Simulation summary

At the HSE12 level, the (10-10) surface of KCrS2 (P-3m1) (9.3 Å film) shows a calculated Eg of 2.1 eV. At the GGA-PBEsol level, the (101) face of Sc2HfRu3 (P4/mmm) (12.1-Å-thick slab) shows a surface energy per unit area of 2.5 J/m2.